Simulation summary

ferroelectric LiNbO3 in R3c, +1% uniaxial strain along [11-20]
functional: GGA-PBEsol
mean transverse strain: -0.220 %

tetragonal Bi2 Sn1 Sr1 in #139, +1.6% strain applied along the [110] axis
functional: GGA-PBEsol
mean transverse strain: -0.583 %

tetragonal Bi2 Co1 Ni1 O6 in #99, +1% strain applied along the [001] axis
functional: rev-vdW-DF2
mean transverse strain: -0.210 %

rhombohedral Al3 Ir1 in #166, -0.8% strain applied along the [1-100] axis
functional: r²SCAN
mean transverse strain: 0.162 %